Calculated properties

| formula | space group | functional | energy of mixing from Ag4SiGeSe6 and Ag4SiGeS6 in the Cm structure [meV/atom] |
|---|---|---|---|
| Ag4SiGeSe2S4 | Cm | HISS | -18.11 |